## Al(Me-amd)(CH3) adsorbed on Ru(0001), Me-amd: N,N'-dimethylacetamidinate
rev-vdW-DF2 results
shortest bond from adsorbate Al to surface Ru: 2.56 Å
shortest bond from adsorbate N to surface Ru: 2.13 Å
shortest bond from adsorbate C to surface Ru: 2.21 Å
longest Al-C bond length within the adsorbate: 2.54 Å
Al-N bond length within the adsorbate: 1.96 Å
longest C-N bond length within the adsorbate: 1.48 Å